First-principles data

With DFT (r2SCAN), we obtain for a substitutional Sn impurity at the Al site (15-fold site) in Al2Fe3Si3 [P-1] (on 1 of 8 sublattice sites) (remark: doubtful) a substitution energy E_sub of 1.98 eV. With DFT-PBEsol, we obtain for a substitutional Co impurity at the Pd site (next to 4 Pd and 8 V) in Pd3V2 [I4/mmm] (on 1 of 15 sublattice sites) a density of states within about 0.4 eV of the Fermi energy of 0.955 states/eV per atom. With DFT (r2SCAN), we obtain for ZnKRbGe [Amm2] a lattice parameter a of 6.235 Å, a unit cell dimension b of 10.70 Å and a lattice parameter c of 7.892 Å. With DFT (r2SCAN), we obtain for a substitutional Cd impurity at the In site (next to 1 P and 3 Sb) in Al3In2P3Sb2 [R3m] (on 1 of 8 sublattice sites) (remark: doubtful: the moment doesn't fit the electron count, so bands are partly filled on this k-mesh) a total spin moment per cell of 0.556 μB and a largest on-site spin moment of 0.078 μB.